Simulation summary

formula; space group; case; functional; remark; result
wurtzite Al0.75Sc0.25N with 16.7% La on the cation sublattice; -; (0001) film, 0% epitaxial strain, one Al28Sc12La8N48 SQS supercell; r2SCAN+rVV10; -; "density 4.174 g/cm^3; effective IR-active phonon frequency for E ⊥ c 486 cm^-1; effective polar phonon frequency along c 418 cm^-1"
Pd2Si (palladium silicide); #189; randomly distributed Si_Pd substitutional defects, 9% of Pd sites, equivalent to 5.8 per 100 total lattice sites; PBEsol; "many defects may have changed form on relaxing; a cell changed shape, which a film might not allow"; "density 8.99 g/cm^3; relative volume difference from the pristine crystal with the same number of sites (uncertain by 0.5 percentage points or more) 0.9 %"
solid Ru(C6H5O)(C5H5) (C6H5O has SMILES [O-]C=C1C=CC=C1); -; molecular crystal, space group P212121, 4 formula units per primitive cell, hypothetical packing copied from the Fe analogue; rev-vdW-DF2; -; "density 1.957 g/cm^3; shortest of the three unit-cell edge lengths 7.825 Å; middle lattice constant 10.551 Å; lattice constant along the longest cell axis 10.659 Å; lowest optical phonon frequency at q = 0 34 cm^-1"
solid Al(C17H32N3)(Me)2 (C17H32N3 has SMILES CCN(CC)C(=NC1CCCCC1)[N-]C1CCCCC1); -; molecular solid, space group: C2/c, formula units per primitive cell: 2; rev-vdW-DF2; -; "density 1.094 g/cm^3; length of the crystallographic unique axis 10.434 Å; lowest optical phonon frequency at q = 0 24 cm^-1"
structurally amorphous Mo35Al65; -; quenched from the melt; PBEsol; a learned potential made the glass; density 5.46 g/cm^3
solid C12H27B (SMILES CC(C)(C)B(C(C)(C)C)C(C)(C)C); -; molecular crystal, space group P63; rev-vdW-DF2; -; "density 0.946 g/cm^3; lattice constant a 8.399 Å; lattice constant c 10.466 Å; lowest optical phonon frequency at q = 0 35 cm^-1"
wurtzite AlN with 41.7% Lu on the cation sublattice; -; σ = 0, single SQS configuration, Al28Lu20N48; r2SCAN+rVV10; -; "density 6.759 g/cm^3; effective IR-active phonon frequency for E ⊥ c 560 cm^-1; effective polar phonon frequency along c 467 cm^-1"
TaC (tantalum carbide); #225; random vacancies on the C sublattice, 12% of C sites, equivalent to 5.8 per 100 total lattice sites; PBEsol; -; "density 14.7 g/cm^3; relative volume difference from the pristine crystal with the same number of sites (uncertain by 0.5 percentage points or more) -1.1 %"
TaSi2 (tantalum silicide); #180; random vacancies on the Ta sublattice, 37% of Ta sites, equivalent to 12.2 per 100 total lattice sites; PBEsol; -; "density 6.91 g/cm^3; relative volume difference from the pristine crystal with the same number of sites (uncertain by 0.5 percentage points or more) -4.4 %"
monoclinic (P21/c) Hf0.5Zr0.5O2 with Y on 6.25% of cation sites and F on 3.12% of anion sites; -; σ = 0, single SQS configuration, Hf15Zr15Y2O62F2; r2SCAN+rVV10; -; "density 7.773 g/cm^3; ω_eff of the polar phonons 344 cm^-1"
solid Ga(C7H9N)Cl2H (C7H9N has SMILES Cc1cncc(C)c1); -; molecular solid, space group: P21/c, formula units per primitive cell: 4; rev-vdW-DF2; -; "density 1.703 g/cm^3; length of the crystallographic unique axis 8.844 Å; lowest optical phonon frequency at q = 0 30 cm^-1"
CoSi (cobalt silicide); #198; randomly distributed C_Si substitutional defects, 12% of Si sites, equivalent to 6.2 per 100 total lattice sites; PBEsol; -; "density 6.82 g/cm^3; relative volume difference from the pristine crystal with the same number of sites (uncertain by 0.5 percentage points or more) -1.9 %"